Calculated properties

1. 4H-SiC, vanadium on the silicon site, 4H polytype, charge 0, spin 1/2, on the quasi-cubic site of Si, about Cs symmetry, nucleus: C with 3 Si at 1.86 to 1.89 Å and 1 V at 1.95 Å, 1.95 Å from the atom with the most spin, mean of 3 alike: DD-PBE0 on HSE06 geometries isotropic HFCC for ¹³C -16.2 MHz, anisotropic ¹³C HFC A_aniso (A∥ = A_iso + 2A_aniso) 0.84 MHz, net spin within the atom's Voronoi cell -0.012 electrons